First-principles data

rutile GeO2 (P4_2/mnm, No. 136), Al–Si complex (Al(Ge)–Si(Ge)), most favourable atomic arrangement for each defect charge
functional: HSE
remark: the supercell may bias an open shell's anisotropy; not checked against measurements
biaxial strain coefficient of the formation energy, (001) plane, tensile strain positive, charge state q = 0: 50 meV/%
strain derivative of the defect formation energy under uniaxial tension along [100], charge state 0: 14 meV/%